Calculated properties

r2SCAN+rVV10 predicts that P-3m1 HfS2(0001) on C2/c LuNbO4(22-1) has an ideal work of separation of 0.594 J m-2, a shortest film–substrate distance of 2.06 Å and a potential step due to the interface dipole of 0.657 eV.
r2SCAN+rVV10 with HSE06 band edges predicts that R-3c Al2O3(01-12) covered by P63mc BeO(0001)A has a hole barrier from BeO into Al2O3 of -0.120 eV and an electron barrier from Al2O3 into BeO of 1.28 eV.
r2SCAN+rVV10 predicts that Fm-3m NiSi2(110) on a P-1 In4Sn3O12(001) substrate, fit 2 (remark: this method failed a lab check: work of separation) has an ideal work of separation of 1.70 J m-2.
r2SCAN+rVV10 with HSE06 band edges predicts that P42/mnm SnO2(101) on P21212 As2SO6(001) has a hole barrier from SnO2 into As2SO6 of -1.10 eV and an electron barrier from As2SO6 into SnO2 of -3.97 eV.
r2SCAN+rVV10 predicts that P-3m1 La2O3(0001) on a Pm-3m SrTiO3(100) substrate has an ideal work of separation of 1.25 J m-2, a shortest film–substrate distance of 1.90 Å and a potential step due to the interface dipole of -0.345 eV.
r2SCAN+rVV10 with HSE06 band edges gives Fm-3m PbTe(110) covered by Pnma LaScO3(100) a hole barrier from LaScO3 into PbTe of -2.69 eV and an electron barrier from PbTe into LaScO3 of 2.77 eV.
r2SCAN+rVV10 with HSE06 band edges gives the P6/mmm NbAu2(10-11)/P63mc AlN(10-10) interface (remark: this method failed a lab check: a barrier's change between two metals on one substrate) a Φ_Bn of 2.91 eV and a Φ_Bp of 2.74 eV.
a dielectric-dependent hybrid+SOC gives a KSbO3/NaSbO3 heterostructure on a (001) SrTiO3 substrate a hole barrier from KSbO3 into NaSbO3 of 0.243 eV, a calculated E_g(KSbO3) of 1.44 eV and a calculated E_g(NaSbO3) of 3.31 eV.
r2SCAN+rVV10 predicts that Fm-3m NaCl(100) on a Pnnm In4Se3(100) substrate has an ideal work of separation of 0.374 J m-2, a shortest film–substrate distance of 2.80 Å and a potential step due to the interface dipole of -1.56 eV.
r2SCAN+rVV10 predicts that P-31m SrSb2O6(10-12) on Cmcm Ta3N5(110) has an ideal work of separation of 1.58 J m-2, a shortest film–substrate distance of 2.09 Å and a potential step due to the interface dipole of 0.530 eV.
HSE06+SOC predicts that an InGaAs (56.25% In)/InGaAs (25% In) heterostructure on a (001) InP substrate has an electron barrier from In0.5625Ga0.4375As into In0.25Ga0.75As of 0.0863 eV, a hole barrier from In0.5625Ga0.4375As into In0.25Ga0.75As of -0.0786 eV, a calculated E_g(In0.5625Ga0.4375As) of 0.601 eV and a calculated E_g(In0.25Ga0.75As) of 0.609 eV.
r2SCAN+rVV10 with HSE06 band edges predicts that F-43m SiGe(110) covered by Cm AlGa3N4(010) [wurtzite (11-20)] has a hole barrier from AlGa3N4 into SiGe of -2.10 eV and an electron barrier from SiGe into AlGa3N4 of 0.629 eV.